Computed values

formula	space group	case	functional	max. atomic spin moment ms [μB]
elpasolite-type K2LiFeF6	-	-	r2SCAN	4.162
NpOBr	P4/nmm	-	rev-vdW-DF2	3.904
In3Se4	R-3m, no. 166	Ni substitutional on In (Ni_In) (3-fold site), 1 in every 12 substituted	HSE12	1.573
Mg6VZnO8	P4/mmm, no. 123	-	r2SCAN+D3(BJ)-ATM	2.358